Simulation summary

Calculations on Y substituting for Hf at a (011)-oriented head-to-tail 90° domain wall in ferroelectric orthorhombic HfO2 (Pca21) ((a,c,b) twin with b↔c, q = -1 defect at (0.5, 0.5, 0) in nonpolar parent cell coordinates, DW area 74 Å² per defect) with LDA on r2SCAN+rVV10 geometries (remark: not checked against measurements; the periodic cell distorts the wall's potential step; uncorrected for its images' field, which can attract the wall) yield a magnitude of the energy change of the defect from one domain to the other of 0.022 eV.
Calculations on paired La_Hf and V_O at the 180° DW on (100) in o-HfO2 (Pca2_1) (same sign of tetragonal distortion in both domains, no polar-layer offset, defect of charge +1 at fractional coordinates (0, 0, 0) and (0.25, -0.25, 0.25) of the paraelectric parent, 3-coordinated oxygen site, wall area 51 Å² per defect) with r2SCAN on r2SCAN+rVV10 geometries (remark: not checked against measurements; the defect changes its form as the wall passes; the defect's form is only metastable; uncorrected for its images' field, which can attract the wall) yield a magnitude of the energy change of the defect from one domain to the other of 0.479 eV.
With HSE06 on r2SCAN+rVV10 geometries, we obtain for paired Y_Hf and V_O at the 180° DW on (010) in o-Hf0.5Zr0.5O2 (Pca2_1) (with the tetragonal pattern reversed and the polar layers in register, which is locally Pbca, cations ordered in planes that alternate along c, charge +1, defect at (0, 0, 0) and (-0.25, -0.25, 0.25) of the non-polar parent's cell, 3-fold O site, one defect per 53 Å² of wall) (remark: not checked against measurements; uncorrected for its images' field, which can attract the wall; the defect changes its form as the wall passes) a magnitude of the energy change of the defect from one domain to the other of 0.001 eV.
Calculations on paired Al_Hf and V_O at the 180° DW on (110) in o-Hf0.5Zr0.5O2 (Pca2_1) (tetragonal distortion pattern reversed, polar layers aligned, cation layers alternating along c, charge state +1, defect pair at (0, 0, 0) and (0.25, -0.25, -0.25) in the nonpolar parent cell, 3-fold coordinated O site, wall area 74 Å² per pair) with HSE06 on r2SCAN+rVV10 geometries (remark: not checked against measurements; uncorrected for its images' field, which can attract the wall; the defect changes its form as the wall passes) yield a magnitude of the energy change of the defect from one domain to the other of 0.624 eV.